First-principles data

| Formula | Symmetry | Functional | Remark | Result |
|---|---|---|---|---|
| Cu2Co | P-3m1, trigonal | PET-OMat-S (machine-learned potential) | - | highest zone-centre vibration of the computed cell 267.0 cm⁻¹ |
| CsCl-type InLa | Pm-3m, cubic | r2SCAN | - | highest zone-centre vibration of the computed cell 108.5 cm⁻¹; Poisson's ratio (Hill average) 0.318 |
| Li3H2At | I4/mmm | r2SCAN | - | highest zone-centre vibration of the computed cell 830.9 cm⁻¹ |
| InBN2 | P-4m2, tetragonal | r2SCAN | - | highest zone-centre vibration of the computed cell 892.8 cm⁻¹ |
| Ga3InAs4 | Amm2, orthorhombic | PBEsol | - | highest zone-centre vibration of the computed cell 267.9 cm⁻¹; energy of mixing from InAs and GaAs in the P42/mnm structure 17.27 meV/atom |
| BiBaCs | P4/nmm, tetragonal | PET-OMAD-S (machine-learned potential) | - | highest zone-centre vibration of the computed cell 105.1 cm⁻¹ |
| Ga2AsP | Cmmm, orthorhombic | PET-OMat-S+D3(BJ) (machine-learned potential) | - | highest zone-centre vibration of the computed cell 380.1 cm⁻¹; energy of mixing from GaAs and GaP in the P42/mnm structure 3.352 meV/atom |
| L10 PtZn | - | PET-OMat-S (machine-learned potential) | - | highest zone-centre vibration of the computed cell 206.9 cm⁻¹ |
| alpha-AlF3 | R-3c | r2SCAN+D3(BJ)-ATM | - | highest zone-centre vibration of the computed cell 700.1 cm⁻¹ |
| ZrTiFeAl3 | R3m | PET-OMat-S (machine-learned potential) | - | highest zone-centre vibration of the computed cell 481.9 cm⁻¹; energy of mixing from Zr2FeAl3 and Ti2FeAl3 in the R-3m structure 5.360 meV/atom |
| Ni3CoF4Br4 | Cm, monoclinic | r2SCAN+rVV10 | not the ground state | highest zone-centre vibration of the computed cell 389.3 cm⁻¹; largest spin moment on one atom 2.605 μB; energy of mixing from CoFBr and NiFBr in the P21/m structure 2.301 meV/atom |
| SnCdLi2Se4 | I-42m, tetragonal | HISS | - | highest zone-centre vibration of the computed cell 350.5 cm⁻¹ |